Simulation summary

- rutile nickelous fluoride, (001) biaxial strain, ε$_{∥}$ = +1.6%, ε$_{⊥}$ = 0: PBE+U largest spin moment on one atom 1.774 μB; vs observed: unstrained NiF2 (rutile, P42/mnm): ordered moment = 2 μB (for Ni)
- trigonal Ce$_{2}$ZrO$_{6}$ in No. 164: DFT (PBE) energy relative to the Immm structure -6.05 meV/atom
- monoclinic Ba$_{4}$Zn$_{2}$AsPBi$_{2}$ in No. 8, under biaxial strain of +3% in the (001) plane: PBE+D3(BJ) (remark: doubtful: the gap is so narrow that the bands may be inverted) hole mass (harmonic mean over directions) 0.187 m_e
- Mo3Co in Cmmm: EAM (force field) (remark: doubtful: it relaxed to a cell whose proportions differ from the given one's by over 8%; without LO-TO splitting) highest zone-center phonon 281 cm⁻¹
- monoclinic CdZn$_{2}$O$_{3}$ in No. 8, (001) biaxial strain, ε$_{∥}$ = +3.6%, ε$_{⊥}$ = 0: DFT (PBE) (remark: doubtful: the gap is so narrow that the bands may be crossed or inverted) computed smallest direct gap 0.130 eV
- wurtzite boron nitride: DFT-LDA lowest optical phonon at the zone centre (negative if imaginary) 475.0 cm⁻¹
- tetragonal TiMoN$_{2}$ in No. 123: optB86b-vdW volume 9.8 Å³ per atom
- MoCrB8 in C2/m: DFT (PBEsol) density of states within about 0.2 eV of the Fermi level 0.105 states/eV per atom